Computed values

At the HISS level, GaNi2Ti (P4/mmm) shows a calculated E_gap of 0.00 eV.
At the LDA level, ordered InAl0.5Ga0.5BN3 (P1) (under 4.5 GPa) shows a calculated E_gap of 1.94 eV.
According to HSE06, CoIrSi4 (R-3m) has a calculated E_gap of 0.00 eV.
According to HSE06, CaMg3 (I4/mmm) (using the Mg3Y cell parameters) has a calculated E_gap of 0.00 eV.
According to HSE06, C2LaPt (Amm2) has a calculated E_gap of 0.00 eV.
According to GGA-PBEsol, AgCdCu (I4mm) has a calculated E_gap of 0.00 eV.
According to GGA-PBEsol, Al3CoNiPt (P4mm) has a calculated E_gap of 0.00 eV.
At the optB88-vdW level, BaAlGaSn2 (I-4m2) (on the lattice of BaMgGaSn2) shows a calculated E_gap of 0.00 eV.